Simulation summary

low-density a-InGaZnO4 model with ρ = 4.75 g·cm⁻³, O atom (neighbours Zn at 1.97 Å (which has 4 O), In at 2.03 Å (4 O), In at 2.15 Å (6 O)), defect-free, melt-quenched sample 3, broadened by 1 eV, energy scale aligned to the experimental peak of ZnO
functional: LAK with a full core hole on r²SCAN geometries
remark: such values missed their lab check; a learned potential made the glass
photon energy at which the O K-edge absorption cross section first reaches 0.25 Mb: 530.59 eV
O K-edge XAS centroid (528–548 eV): 537.95 eV
E_peak (O K-edge XAS, peak 1 of 3): 532.9 eV
energy position of oxygen K-edge XANES peak 2 of 3: 534.7 eV
O K-edge absorption peak energy (3rd of 3 peaks): 542.7 eV